Calculations on single-layer ZrSe₃ in contact with Pb (100) with r2SCAN+rVV10 with HSE06 band edges (remark: the sheet didn't stay whole; this method failed a lab check: a barrier's change between two contacts, against spectra) yield an electron barrier of 0.688 eV and a hole barrier of 0.536 eV.
Calculations on a fcc Pt (111) contact on hexagonal K₃Sb (0001) with r2SCAN+rVV10 with HSE06 band edges (remark: this method failed a lab check: a barrier's change between two metals on one substrate) yield an electron barrier of -0.371 eV and a hole barrier of 1.24 eV.
Calculations on Ti2AlC on InGaP2(110) with r2SCAN with HSE06 band edges (remark: this method failed a lab check: a barrier's change between two contacts on one III–V crystal; this method failed a lab check: a barrier's change between two nitrides or other such compounds on Si or Ge) yield an electron barrier of 0.703 eV and a hole barrier of 1.03 eV.
With r2SCAN+rVV10 with HSE06 band edges, we obtain for a hexagonal AuSn (101̄1) contact on trigonal BeF₂ (101̄1) (remark: this method failed a lab check: a barrier's change between two metals on one substrate) an electron barrier of 3.66 eV and a hole barrier of 7.41 eV.
With r2SCAN+rVV10 with HSE06 band edges, we obtain for Ag (001) in contact with Ti-terminated PbTiO₃ (100) an electron barrier of 0.736 eV.
With r2SCAN+rVV10 with HSE06 band edges, we obtain for Cr (110) in contact with Nb₂O₅ (110) an electron barrier of 0.321 eV.
Calculations on NiAl(110) on KBr(001) (rock salt structure) with r2SCAN+rVV10 with HSE06 band edges yield an electron barrier of 3.33 eV.
With r2SCAN+rVV10 with HSE06 band edges, we obtain for a monoclinic TaTe₂ (201̄) contact on rhombohedral La₄Ti₃O₁₂ (011̄2) (remark: this method failed a lab check: a barrier's change between two metals on one substrate) an electron barrier of 3.39 eV and a hole barrier of 1.10 eV.
Calculations on a fcc Cu (110) contact on monoclinic ScNbO₄ (010), fit 4 with r2SCAN+rVV10 with HSE06 band edges (remark: this method failed a lab check: a barrier's change between two metals on one substrate) yield an electron barrier of 0.867 eV and a hole barrier of 4.27 eV.
With r2SCAN+rVV10 with HSE06 band edges, we obtain for a fcc Al (110) contact on cubic Y₂Ti₂O₇ (110) (remark: this method failed a lab check: a barrier's change between two metals on one substrate) an electron barrier of 0.504 eV and a hole barrier of 4.00 eV.
Calculations on a Pt₂Si/BP (110) Schottky junction with r2SCAN with HSE06 band edges (remark: this method failed a lab check: a barrier's change between two contacts on one III–V crystal; this method failed a lab check: a barrier's change between two nitrides or other such compounds on Si or Ge) yield an electron barrier of 1.29 eV and a hole barrier of 0.657 eV.
Calculations on a fcc Al (100) contact on orthorhombic KO (110), fit 4 with r2SCAN+rVV10 with HSE06 band edges (remark: this method failed a lab check: a barrier's change between two metals on one substrate) yield an electron barrier of 1.76 eV and a hole barrier of 2.48 eV.
With r2SCAN+rVV10 with HSE06 band edges, we obtain for Ca (111) in contact with KCl (001) an electron barrier of 1.14 eV.
With r2SCAN+rVV10 with HSE06 band edges, we obtain for a hexagonal NbB₂ (0001) contact on trigonal CaZn₂P₂ (0001) (remark: this method failed a lab check: a barrier's change between two metals on one substrate) an electron barrier of 0.605 eV and a hole barrier of 0.891 eV.
With r2SCAN with HSE06 band edges, we obtain for a Zr/CdTe (110) Schottky junction (remark: this method failed a lab check: a barrier's change between two contacts on one III–V crystal; this method failed a lab check: a barrier's change between two nitrides or other such compounds on Si or Ge) an electron barrier of -0.0396 eV and a hole barrier of 1.28 eV.
Calculations on a fcc Cu (111) contact on orthorhombic CaCl₂ (100) with r2SCAN+rVV10 with HSE06 band edges (remark: this method failed a lab check: a barrier's change between two metals on one substrate) yield an electron barrier of 3.18 eV and a hole barrier of 3.86 eV.
With r2SCAN with HSE06 band edges, we obtain for a Nb/GaAs (110) Schottky junction (remark: this method failed a lab check: a barrier's change between two contacts on one III–V crystal; this method failed a lab check: a barrier's change between two nitrides or other such compounds on Si or Ge) an electron barrier of 0.898 eV and a hole barrier of 0.328 eV. As measured, Nb on GaAs has a Schottky barrier for electrons of 0.77 eV (film, 1e+16 carriers per cm³, MOCVD-grown GaAs, metal deposited in UHV, I-V).
With r2SCAN+rVV10 with HSE06 band edges, we obtain for Cu (001) in contact with tetragonal zirconia-structured ZrO₂ (101) an electron barrier of 1.61 eV. In experiments on Cu on ZrO2, the Schottky barrier for electrons is 3.25 eV (ALD film on (100) Si, internal photoemission).
With r2SCAN+rVV10 with HSE06 band edges, we obtain for P63/mmc Ru(10-10) on C2/c LaNbO4(110) (remark: this method failed a lab check: a barrier's change between two metals on one substrate) an electron barrier of 2.05 eV and a hole barrier of 3.21 eV.
Calculations on an antifluorite Ir₂P (100) contact on tetragonal Sr₃Ti₂O₇ (001) with r2SCAN+rVV10 with HSE06 band edges (remark: this method failed a lab check: a barrier's change between two metals on one substrate) yield an electron barrier of 0.0136 eV and a hole barrier of 3.44 eV.
With r2SCAN+rVV10 with HSE06 band edges, we obtain for Fm-3m Au(100) on I4/mmm Rb2HgO2(001), fit 2 (remark: this method failed a lab check: a barrier's change between two metals on one substrate) an electron barrier of 2.65 eV and a hole barrier of 0.745 eV.
Calculations on a tetragonal Zr₉S₂ (001) contact on chalcopyrite AgInTe₂ (001) with r2SCAN+rVV10 with HSE06 band edges (remark: this method failed a lab check: a barrier's change between two metals on one substrate) yield an electron barrier of 0.601 eV and a hole barrier of 0.196 eV.
Calculations on Ag (001) in contact with β-gallia-structured Al₂O₃ (100) with r2SCAN+rVV10 with HSE06 band edges yield an electron barrier of 2.37 eV. In experiments on Ag on Al2O3, the Schottky barrier for electrons is 2.71 eV (film, 77 K, thermally grown AlOx, 2.5 nm, Fowler-Nordheim tunnelling onset).
With r2SCAN+rVV10 with HSE06 band edges, we obtain for Au (001) in contact with rutile-structured TiO₂ (101) an electron barrier of 0.612 eV. When Au on TiO2 is measured, the Schottky barrier for electrons is 0.95 eV (298 K, 35 nm sputtered Au, in air, barrier raised by adsorbed oxygen, current-voltage).
Calculations on Gd3Si5 on AlGaAs2(001) with r2SCAN with HSE06 band edges (remark: this method failed a lab check: a barrier's change between two contacts on one III–V crystal; this method failed a lab check: a barrier's change between two nitrides or other such compounds on Si or Ge; 4f levels left out) yield an electron barrier of 0.413 eV and a hole barrier of 1.33 eV.
With r2SCAN with hybrid band edges, we obtain for the a-Ba₀.₈Zr₀.₂O₁.₂/GaN interface (remark: a learned potential made the glass; this method failed a lab check: barrier for electrons) an electron barrier of 0.905 eV.
With r2SCAN+rVV10 with HSE06 band edges, we obtain for Fm-3m YH2(111) on P-3m1 La2O2S(0001), fit 3 (remark: this method failed a lab check: a barrier's change between two metals on one substrate) an electron barrier of 0.668 eV and a hole barrier of 3.42 eV.
With r2SCAN+rVV10 with HSE06 band edges, we obtain for Rh (111) in contact with quartz-structured SiO₂ (0001) an electron barrier of 2.84 eV.
Calculations on a tetragonal Zr₂Si (101) contact on cubic GaP (110) with r2SCAN+rVV10 with HSE06 band edges (remark: this method failed a lab check: a barrier's change between two metals on one substrate) yield an electron barrier of 1.08 eV and a hole barrier of 1.13 eV.
Calculations on Pm-3m TiTc(110) on Fm-3m CaS(100) with r2SCAN+rVV10 with HSE06 band edges (remark: this method failed a lab check: a barrier's change between two metals on one substrate) yield an electron barrier of 0.347 eV and a hole barrier of 3.05 eV.
With r2SCAN+rVV10 with HSE06 band edges, we obtain for a cubic ScAl₃ (100) contact on monoclinic Y₂SiO₅ (101̄) (remark: this method failed a lab check: a barrier's change between two metals on one substrate) an electron barrier of 1.24 eV and a hole barrier of 5.32 eV.
With r2SCAN+rVV10 with HSE06 band edges, we obtain for an orthorhombic RuB₂ (110) contact on trigonal CaZn₂As₂ (101̄1) (remark: this method failed a lab check: a barrier's change between two metals on one substrate) an electron barrier of 0.458 eV and a hole barrier of 0.755 eV.